Calculated properties

According to r²SCAN molecular dynamics, one impact of a neutral 50 eV Ar atom on initially adsorbate-free p(2×2) asymmetric-dimer Si(100) slab with F added at an areal density of 13.5 nm⁻² (θ<sub>i</sub> = 0°, aim point 0.1 Å off the centre of the largest gap between the top atoms, impact parameters 1.44 Å to F (0.5 Å below the top) and 0.89 Å to Si (3.5 Å below the top), T = 0 K) (remark: not checked against measurements; the slab is thin for this impact; one trajectory, not a mean) has a kinetic energy of the SiF2 ejected from the front of 0.62 eV, an exit angle of the SiF2 ejected from the front (from the normal) of 16 degrees and a rotational and vibrational kinetic energy of the SiF2 ejected from the front (as it comes clear) of 0.25 eV.